{"formula": "BaMgIn3", "sg": "I-4m2", "case": "at 2 gigapascals", "xc": "HSEsol", "computed band gap [eV]": 0.00}